Calculated properties

Cd4ZnS5 [R3m, No. 160] | r2SCAN meta-GGA | density ρ: 4.64 g/cm³ | formation energy with respect to competing phases: 24 meV per atom | atomization energy per atom: 2.86 eV atom⁻¹
MoPd15Be16 [Fm-3m, No. 225] | DFT (PBEsol) | density ρ: 8.67 g/cm³ | formation energy with respect to competing phases: 35 meV per atom | density of states at the Fermi energy: 0.27 per eV per atom
ilmenite-type magnesium metasilicate | r2SCAN meta-GGA | density ρ: 3.80 g/cm³ | formation energy with respect to competing phases: 109 meV per atom | atomization energy per atom: 5.94 eV atom⁻¹ [measured: density 3.795 g/cm³ (ilmenite structure, 298 K)]
TiCF7 [P2_1, No. 4] | r²SCAN+U+rVV10 | density ρ: 2.96 g/cm³ | formation energy with respect to competing phases: 31 meV per atom
Pd2O3 [Cmmm] | r2SCAN meta-GGA | density ρ: 7.62 g/cm³ | atomization energy per atom: 3.85 eV atom⁻¹ | density of states at the Fermi energy: 0.296 per eV per atom
K2NaP [P63/mmc] | r2SCAN meta-GGA | density ρ: 1.82 g/cm³ | formation energy with respect to competing phases: -21 meV per atom | atomization energy per atom: 1.96 eV atom⁻¹
BiSnGeO5 [P1, No. 1] | r²SCAN+rVV10 | density ρ: 6.94 g/cm³ | formation energy with respect to competing phases: 95 meV per atom | atomization energy per atom: 4.69 eV atom⁻¹
Zr2BiS [R-3m, No. 166] | r2SCAN meta-GGA | density ρ: 8.06 g/cm³ | formation energy with respect to competing phases: 120 meV per atom | atomization energy per atom: 5.20 eV atom⁻¹ | density of states at the Fermi energy: 0.53 per eV per atom
BaLaNbO5 [P3, No. 143] | r2SCAN meta-GGA | density ρ: 6.37 g/cm³ | formation energy with respect to competing phases: 81 meV per atom | atomization energy per atom: 6.62 eV atom⁻¹
CrGa4Ge [P4/mmm, No. 123] | r2SCAN meta-GGA | density ρ: 5.91 g/cm³ | formation energy with respect to competing phases: 300 meV per atom | atomization energy per atom: 2.91 eV atom⁻¹ | density of states at the Fermi energy: 0.41 per eV per atom
CoGa2O5 [P-1, No. 2] | r²SCAN+U | density ρ: 5.37 g/cm³ | formation energy with respect to competing phases: 60 meV per atom
TaCo2As3 [Pmn2_1, No. 31] | r²SCAN+rVV10 | density ρ: 9.97 g/cm³ | formation energy with respect to competing phases: 39 meV per atom | atomization energy per atom: 4.94 eV atom⁻¹ | density of states at the Fermi energy: 0.31 per eV per atom
Mg3O2(SeO3) [Pnma, No. 62] | r²SCAN+rVV10 | density ρ: 4.07 g/cm³ | formation energy with respect to competing phases: 81 meV per atom | atomization energy per atom: 4.77 eV atom⁻¹
NiAl3O4(OH)4 [Pmn2_1, No. 31] | r²SCAN+U | density ρ: 3.79 g/cm³ | formation energy with respect to competing phases: 22 meV per atom
Cd6BeCoCr16S32 [P3m1, No. 156] | HSE06 hybrid DFT | density ρ: 4.09 g/cm³ | formation energy with respect to competing phases: 20 meV per atom
Y6Fe3Ni [Cm, No. 8] | r2SCAN meta-GGA | density ρ: 5.29 g/cm³ | formation energy with respect to competing phases: 120 meV per atom | atomization energy per atom: 4.31 eV atom⁻¹ | density of states at the Fermi energy: 0.78 per eV per atom
GeSi2O6 [P3_212, No. 153] | r2SCAN meta-GGA | density ρ: 3.21 g/cm³ | formation energy with respect to competing phases: 35 meV per atom | atomization energy per atom: 5.95 eV atom⁻¹
LaMn3AlN4 [P-4] | r2SCAN meta-GGA | density ρ: 5.92 g/cm³ | formation energy with respect to competing phases: 68 meV per atom | atomization energy per atom: 5.01 eV atom⁻¹
GeMoO5 [P-1] | r²SCAN+rVV10 | density ρ: 5.70 g/cm³ | formation energy with respect to competing phases: 61 meV per atom | atomization energy per atom: 5.42 eV atom⁻¹
WRu3 [Pmm2, No. 25] | r2SCAN meta-GGA | density ρ: 14.36 g/cm³ | atomization energy per atom: 6.73 eV atom⁻¹ | density of states at the Fermi energy: 0.844 per eV per atom
ZnNiSb2O5 [P-1, No. 2] | r²SCAN+U+rVV10 | density ρ: 5.36 g/cm³ | formation energy with respect to competing phases: 161 meV per atom
Mg4CdS5 [I-4m2] | r2SCAN meta-GGA | density ρ: 2.65 g/cm³ | formation energy with respect to competing phases: 27 meV per atom | atomization energy per atom: 3.75 eV atom⁻¹
B2O3 (boric oxide) [P1, No. 1] | r²SCAN+rVV10 | density ρ: 1.45 g/cm³ | formation energy with respect to competing phases: 71 meV per atom | atomization energy per atom: 6.74 eV atom⁻¹ [measured: B2O3 (amorphous): density 1.844 g/cm³ (298 K, glass, 18-25 C); B2O3 (phase not stated): cohesive energy 3145.7 kJ/mol (298 K, enthalpy of atomisation at 298.15 K)]
ZrO2 (zirconium oxide) [C2/c, No. 15], no spin | r2SCAN meta-GGA | density ρ: 4.45 g/cm³ | atomization energy per atom: 7.37 eV atom⁻¹ [measured: ZrO2 (phase not stated): density 5.8 g/cm³ (engineering ceramic), cohesive energy 7.7 eV per atom (heat of atomization, solid oxide)]
Y2NiSnSe6 [Pbcn, No. 60] | r²SCAN+rVV10 | density ρ: 6.12 g/cm³ | formation energy with respect to competing phases: 53 meV per atom | atomization energy per atom: 4.58 eV atom⁻¹
Ti3Co5B2 [P4/mbm] | r2SCAN meta-GGA | density ρ: 7.06 g/cm³ | density of states at the Fermi energy: 0.376 per eV per atom
Ti3Fe4Ge [P4/mmm, No. 123] | r2SCAN meta-GGA | density ρ: 7.44 g/cm³ | formation energy with respect to competing phases: 125 meV per atom | atomization energy per atom: 4.81 eV atom⁻¹ | density of states at the Fermi energy: 0.04 per eV per atom
NiCoSnO5 [P-1] | r²SCAN+U+rVV10 | density ρ: 6.62 g/cm³ | formation energy with respect to competing phases: 94 meV per atom
Y3N [P6_3/mmc, No. 194] | r2SCAN meta-GGA | density ρ: 4.84 g/cm³ | formation energy with respect to competing phases: 70 meV per atom | atomization energy per atom: 5.20 eV atom⁻¹ | density of states at the Fermi energy: 0.53 per eV per atom
Zn3In2O4 [P-3m1, No. 164], no spin | r2SCAN meta-GGA | density ρ: 6.40 g/cm³ | atomization energy per atom: 3.66 eV atom⁻¹ | density of states at the Fermi energy: 0.086 per eV per atom
Mn3FeGe3 [P-6c2, No. 188] | r2SCAN meta-GGA | density ρ: 7.03 g/cm³ | formation energy with respect to competing phases: 102 meV per atom | atomization energy per atom: 3.77 eV atom⁻¹ | density of states at the Fermi energy: 0.49 per eV per atom
δ-aluminum oxide hydroxide [Pmn2_1, No. 31] | r²SCAN+rVV10 | density ρ: 3.56 g/cm³ | formation energy with respect to competing phases: 23 meV per atom | atomization energy per atom: 5.47 eV atom⁻¹ [measured: density 3.533 g/cm³ (δ)]